Calculated properties

Crystal & Space group & Case & Method & Remark & Vacancy trapping energy of interstitial nitrogen neglecting zero-point energy (positive when trapping is favorable) [eV] & E$_{b}$(N–vacancy) for interstitial N (positive = bound, incl. r²SCAN ZPE) [eV] \\
\hline
Ta$_{2}$AlC & #194 & N bound to the Ta vacancy, N next to 3 Al and 1 Ta & r2SCAN+rVV10 on rescaled r2SCAN geometries & not checked against measurements; a site further from the vacancy may bind it more & -0.77 & -0.77 \\
TiSi$_{2}$ & #63 & N bound to the Si vacancy, the lowest of the inequivalent Si sites, N next to 3 Si and 2 Ti & RPBE on rescaled r2SCAN geometries & not checked against measurements & 0.54 & 0.54 \\